DFT results

Compound	Space group	Case	Theory	Remark	Result
wurtzite Al₀.₈₆B₀.₁₄N(0001) film sandwiched between N-terminated TaN(111) electrodes under short-circuit conditions	-	8 cation monolayers, zigzag cation ordering, rock-salt TaN electrodes strained to the film's in-plane lattice, single-domain, planes counted in the direction of P	r2SCAN+rVV10	not checked against measurements; an electrode reconstructed; an interface reacted	out-of-plane polar cation–anion displacement δ_z in cation plane 7 0.57 angstrom; out-of-plane polar cation–anion displacement δ_z in cation plane 8 0.60 angstrom
layered hexagonal (held flat) Al0.67Sc0.33N with Ca on 2.08% of the cation sites and Ti on 2.08% of the cation sites	-	stress-free, one quasi-random Al30Sc16TiCaN48 cell	r2SCAN+rVV10	-	mean Bader charge on Al atoms 2.51 e; mean Bader charge on Sc atoms 1.88 e; mean Bader charge on Ca atoms 1.38 e; mean Bader charge on Ti atoms 2.07 e; mean Bader charge on N atoms -2.27 e
gas-phase dissociative electron attachment e⁻ + Mg(tBu)2 → Mg(tBu) + tBu⁻	-	-	PBE0-D3(BJ)//ωB97X-D3(BJ)	not checked against measurements	thermodynamic threshold energy at 0 K 1.94 eV
single Ru atom adsorbed on the Cu(111) surface at 1/4 ML Cl coverage	-	-	RPBE	the same calculation in r2SCAN+rVV10 missed its lab check on metal adatoms; the adatom is metastable, as it's lower once it enters or rearranges the surface; the added element's arrangement is assumed	adsorption energy referenced to the isolated gas-phase atom (negative if bound) -3.816 eV
Ga-Zn-O in the amorphous phase (Ga:Zn at. ratio 1:5)	-	O atom (neighbours Zn at 1.77 Å (which has 2 O), Zn at 1.91 Å (4 O), Zn at 1.92 Å (4 O); 3.07 Å from the defect) at an O vacancy (charge +2; the missing O was bonded to 1 Ga and 2 Zn; nearest metals Ga at 1.8 Å, Zn at 2.1 Å, Zn at 2.5 Å, Zn at 3.2 Å and Zn at 3.6 Å)	r²SCAN	not checked against measurements; a learned potential made the glass; without the cell's charged background, about 0.2 eV higher per unit of positive charge; with the core hole its sign may differ	initial-state O 1s binding energy relative to the average for oxygen in the defect-free film -0.22 eV; change in the atom's initial-state O 1s binding energy on introducing the defect 0.64 eV
InAl₃As₄	P4̄3m, No. 215	Sn replacing As, ordered alloy, at the chemical-potential limit that minimizes the defect formation energy, μ_Sn = 0 eV and μ_As = -0.78 eV referenced to the elements	r2SCAN with HSE06 band edges	not checked against measurements	formation energy at the VBM for charge state +3 1.92 eV; formation energy at the VBM for charge state +2 1.56 eV; formation energy at the VBM for charge state +1 1.49 eV; formation energy at the VBM for charge state -1 2.52 eV; defect formation energy at mid-gap 1.44 eV
added oxygen atom in amorphous NbN	-	in one cell, at the highest saddle of the easiest endless path, with nearby atoms Nb 2.09, Nb 2.13, Nb 2.21, Nb 2.29, Nb 2.36 Å away, without zero-point energy	PBEsol on rescaled r2SCAN geometries	not checked against measurements; a cell of the glass isn't fully settled; the settled glass's own saddles weren't calculated, which makes the barrier unsure; for H in metallic glasses such barriers are mostly above the measured ones; a learned potential made the glass	permeation activation energy E_P per atom relative to O₂ gas in its triplet state -1.30 eV; diffusion activation energy 2.72 eV
WF6 adsorbed on bare diamond(100), with symmetric dimers (2×1)	-	coverage 0.99 per nm², intact	r2SCAN+rVV10	a lower magnetic state wasn't used; at best metastable, as a reacted form is lower in r2SCAN+rVV10	closest-contact distance between adsorbate W and surface C atoms not bonded to each other 3.94 angstrom; largest change in W-F bond length on adsorption 0.009 angstrom
Al(CH3CH(CH2)CH3)(CH3O) adsorbed on Al-terminated D023-ZrAl3(110)	-	-	rev-vdW-DF2	-	q_ads (Bader) -0.50 e; adsorption-induced work function change at a coverage of one adsorbate per 1.47 nm² -0.30 eV; upper end of the adsorbate's harmonic vibrational spectrum 3022 cm^-1
interstitial O near the interface of Al2O3 on Si(001)	-	1.9 Å into the Si from interface 2, the lower (001) face of Si against Al2O3, bonded to 2 Si at charge 0, bonded to 2 Si at charge -2	HISS	one site in one model; shallow levels aren't counted; its rebonding leaves an atom further out short of a bond; its depth differs with its charge	equilibrium charge state at E_F = E_VBM of Si 0.00 e; equilibrium charge state at E_F = E_C in Si -1 e
clean (010) surface of β-Ga₂O₃	-	Si atom (in F3Si; bonded to 3 F, and to O of the surface) of reacted SiF4 (split into F3Si (on Ga and O) and F (on Ga)), adsorption density 0.73 nm⁻²	r2SCAN ΔSCF on r2SCAN+rVV10 geometries	not checked against measurements; the surface is metastable, as it has a lower form; other products may be lower	Si 2p3/2 binding energy shift relative to Si bonded to 4 F in gas-phase SiF₄ -1.59 eV; Si 2p3/2 binding-energy shift excluding final-state relaxation, relative to Si coordinated to 4 F in gaseous SiF₄ 0.08 eV; Si 2p3/2 core-level shift minus its initial-state part, relative to Si bonded to 4 F in gas-phase SiF₄ -1.67 eV
In-Zn-O in the amorphous phase (In:Zn at. ratio 1:5)	-	Zn atom (bonded to 4 O at 1.98 to 2.07 Å), pristine structure from quench run 6	HSE06 on r2SCAN geometries	such values missed their lab check; a learned potential made the glass	⁶⁷Zn quadrupolar coupling constant C_Q 20.2 MHz
SiC	F-43m	P on C's site at the Si core of the 30° Shockley partial, Burgers vector 1/6⟨112⟩, line along ⟨110⟩, glide plane (111), core structure: glide set, with its core atoms paired along the line, one defect per 12.3 Å of line	r²SCAN	this method missed its lab check in Si	defect–dislocation interaction energy, attraction counted as positive, Fermi energy 0.49 eV above the valence band edge 0.98 eV; defect–dislocation interaction energy, attraction counted as positive, Fermi energy 1.72 eV above the valence band edge 0.98 eV
GaN (101̄0) surface, bare before adsorption, with 2.0 × 10¹⁴ H atoms/cm² adsorbed	-	in-plane supercell area: 0.99 nm2	r2SCAN+rVV10	from a provisional projection	mean H-N ICOHP for added H bonded to 1 N -8.67 eV; ICOBI_avg (H–N) for added H with 1 H–N bonds 0.87
In-Ga-O in the amorphous phase (In:Ga at. ratio 3:1)	-	O atom (bonded to 3 In and 1 Ga; 3.12 Å from the defect) at interstitial H (charge +1; as a hydroxyl; nearest metals In at 2.5 Å, In at 2.7 Å, In at 2.9 Å, In at 3.0 Å and In at 3.1 Å)	r²SCAN	such values missed their lab check; a learned potential made the glass	¹⁷O NMR quadrupolar coupling parameter C_Q 1.66 MHz; quadrupolar asymmetry parameter η_Q 0.44
fluorinated HfO₂(001) (monoclinic), 7.6 bridging F nm⁻², after adsorption of 1.9 HF nm⁻²	-	reaction HF(g) → HF(surface, split or whole), in-plane supercell area: 1.05 nm2	rev-vdW-DF2//r2SCAN+rVV10	not checked against measurements; the starting surface has a lower form	average reaction energy from zero to this coverage -1.55 eV; interval-averaged reaction energy (coverage from 0.9/nm² to the current coverage) -1.67 eV
interstitial C near the interface of nitrided SiO₂ on 4H-SiC(112̄0)	-	0.1 Å inside amorphous SiO₂ from interface 2, 1×H + 1×N + 1×Si bonding in charge state +2, 1×O + 2×Si in charge state -2	HSE	one site in one model; one charge is only metastable; includes a wider rearrangement of the stack; its rebonding leaves an atom further out short of a bond; not converged with the cell's size; this method missed its lab check	ε_vert(-1 → -2) − E_VBM of 4H-SiC 3.69 eV; structural relaxation energy after vertical charging, q = -1 to q = -2 0.46 eV; ε_vert(-2 → -1) − E_VBM of 4H-SiC 2.38 eV; structural relaxation energy after vertical charging, q = -2 to q = -1 0.85 eV; configuration-coordinate difference ΔQ between the -1 and -2 charge states 1.2 amu^½ Å
the aqueous cleavage of the Si-N bond of Si(OH)3-NH2 (a cluster model of silicon nitride) by HF2⁻	-	no further explicit waters, etchant at 1 mol/L, associative path	r2SCAN-D4/SMD//B3LYP-D4	this method missed its lab check; with so few waters the barrier may be far off; ωB97M-V's Si-N barriers are far below those from measured etch rates	Gibbs energy of activation at 25 °C taken as the largest increase from the reactants or any preceding minimum 57.3 kJ/mol; lg(k/s⁻¹) per bond from Eyring theory at 25 °C and c(etchant) = 1 mol/L 2.8
reaction in which HF, acting with the H₃O⁺ cation, splits the Hf–O bond of Hf(OSiH₃)₂(OH)–OSiH₃ (a cluster model of hafnium silicate) in water	-	via initial addition of the incoming ligand to the metal, 1 M etchant as a preformed complex, 3 added explicit waters	ωB97M-V/C-PCM//B3LYP-D4	this method missed its lab check; the change with temperature is unreliable; the metal has fewer neighbors than in many solids, so may react far more easily than its film; the metal may hold too few waters; ωB97M-V's barriers on metals are below measured ones; forms with a further bridge, which can be much lower, were left out	log10 k (Eyring, per bond, k in s⁻¹, 80 °C, 1 M preassociated etchant) 8.2
amorphous In-Ga-Zn oxide (In:Ga:Zn = 3:1:1)	-	In atom (neighbours O at 2.08, 2.08, 2.10, 2.18 and 2.34 Å; nearest metal Zn at 3.13 Å; 4.15 Å from the defect) at an O vacancy holding one H (charge 0; as H on metal; the missing O was bonded to 2 In and 2 Zn; nearest metals Zn at 1.8 Å, In at 2.1 Å, Zn at 2.5 Å, In at 2.5 Å and Zn at 3.7 Å)	LAK on r2SCAN geometries	a learned potential made the glass; it may ionize in a larger cell; this form is never the stable one in HSE06	atomic s spin population ρ_s in the PAW sphere 0.004 electrons; atomic p spin population (PAW sphere) 0.001 electrons; d-projected spin population within the atomic PAW sphere 0.000 electrons
the reaction TiI4* → TiI3* + I* on Al-terminated Al3Ti(110) precovered with 17.9 Ti per nm²	-	1.4 nm² cell	harmonic transition-state theory on optB88-vdW//rev-vdW-DF2	the same calculation in rev-vdW-DF2 missed its lab check on clean surfaces' barriers; the program warned about an electronic state; may be too fast, as any rise to the separated fragments isn't counted	reactive sticking coefficient at 300 °C (log10) 0.0
bare La₂O₃(0001) in its hexagonal phase	-	band of the rock of CH3 bonded to Si (mixed with the antisymmetric Si-C stretch of CH3 bonded to Si; the lower in wavenumber of 2 such; 2 modes per cell) at the reacting site after the step SiMe3(NMe2) → SiMe3* + NMe2*, slab model with a cell area of 1.2 nm²	GGA-PBEsol	not checked against measurements; the product may have lower forms; rough, from few k-points	in-plane IR intensity per cell (x + y) 170 km/mol
α-cristobalite SiO₂(101) with 4.9 Q³ silanols/nm²	-	Ta atom (in Cl3H2NTa; bonded to N and 3 Cl, and to 2 O of the surface) of the adsorbed product of the step O-TaCl4* + NH3 → O-TaCl3(NH2)* + HCl (earlier: TaCl5 binds at O-H and loses Cl as HCl), adsorption density 0.61 nm⁻²	PBEsol ΔSCF on r2SCAN+rVV10 geometries	not checked against measurements; the product may have lower forms; less sure for a transition metal in a compound	Ta 4f7/2 binding energy shift relative to Ta bonded to 5 Cl in gas-phase TaCl₅ -1.16 eV
amorphous phase of In-Ga-Zn-O with 1:1:4 cation stoichiometry	-	O atom (bonded to 1 In, 1 Ga and 2 Zn; 3.54 Å from the defect) at an O vacancy holding two H (charge +2; as one H on metal and a hydroxyl; the missing O was bonded to 2 In and 2 Zn; nearest metals In at 1.9 Å, Zn at 2.1 Å, Zn at 2.2 Å, Ga at 3.1 Å and In at 3.2 Å)	r²SCAN	not checked against measurements; a learned potential made the glass; without the cell's charged background, about 0.2 eV higher per unit of positive charge; with the core hole its sign may differ	initial-state O 1s binding energy relative to the average for oxygen in the defect-free film 0.19 eV; change in the atom's initial-state O 1s binding energy on introducing the defect -0.12 eV